Cu3Au-type PtNi3, (110)-plane biaxial strain: +1% / WC / average DOS within approximately ±0.2 eV of the Fermi level: 1.659 states/eV per atom / mean carrier speed at the Fermi energy: 2.498 10⁵ m/s / spin polarisation in the vicinity of the Fermi level: -62.90 % / maximum atom-resolved spin moment: 0.707 μ_B
SrCa3Cu [Pm-3m, cubic] / r2SCAN+rVV10 (remark: doubtful) / average DOS within approximately ±0.2 eV of the Fermi level: 1.062 states/eV per atom